Calculated properties

formula; system; theory; remark; result
amorphous In-Ga-Zn oxide (In:Ga:Zn = 2:3:1); "O atom (bonded to 1 In, 1 Ga and 1 Zn; 3.46 Å from the defect) at an O vacancy (charge 0; the missing O was bonded to 2 Ga and 1 Zn; nearest metals Ga at 1.5 Å, Zn at 1.8 Å, In at 2.5 Å, Ga at 3.0 Å and Zn at 3.2 Å)"; HSE06 on r2SCAN geometries; "such values missed their lab check; a learned potential made the glass; the sign means little, as η is near 1"; oxygen-17 quadrupolar coupling C_Q -3.23 MHz
amorphous In-Zn mixed oxide with a molar In-to-Zn ratio of 2:1; "O atom (bonded to 4 In; 3.95 Å from the defect) at interstitial H (charge +1; as a hydroxyl; nearest metals Zn at 2.4 Å, In at 2.8 Å, In at 2.8 Å, In at 2.9 Å and In at 3.2 Å)"; DFT (r2SCAN); "such values missed their lab check; a learned potential made the glass"; "oxygen-17 quadrupolar coupling C_Q -2.84 MHz; quadrupole asymmetry parameter η 0.62"